Task: estimate the DD-r²SCAN result for a Fe$_{Al}$ center in rhombohedral perovskite LaAlO$_{3}$ (total magnetic moment 5 μB for q = 0 and 4 μB for q = -1).
Answer: mass-weighted lattice relaxation ΔQ between the 0 and -1 charge states 1.98 amu^½ Å and maximum ionic displacement between the 0 and -1 charge states 0.09 Å